| Compound | Case | Method | Bond distance of the new F–In bond in the final state [angstrom] | Bond distance of the new S–O bond in the final state [angstrom] |
|---|---|---|---|---|
| clean bixbyite In$_{2}$O$_{3}$(111) | ligand transfer O* + SOF2 → O-SOF* + F*, which hands F to a top In atom (originally bonded to 5 O), 1.78 nm² slab cell | r2SCAN+rVV10 | 1.98 | 1.55 |